{"formula": "RhF₃ on Al/Rh-terminated RhAl(110) in the presence of preadsorbed carbon (7.9 × 10¹⁴ atoms/cm²)", "case": "in-plane cell area 1.01 nm²", "xc": "rev-vdW-DF2", "remark": "the surface itself rearranges; a bond is so stretched that an adsorbate may be little more than its pieces; the layer rearranges into a lower form than its reference; an adsorbed state may be short-lived; may include a further rebuilding of the surface; the layer is metastable", "shortest Rh–Al bond length between adsorbate and surface [angstrom]": 2.57, "minimum Rh-Rh bond length between adsorbate and surface [angstrom]": 2.70, "shortest F–Al bond length between adsorbate and surface [angstrom]": 1.71, "internal Rh-F bond length of the adsorbate [angstrom]": 2.34}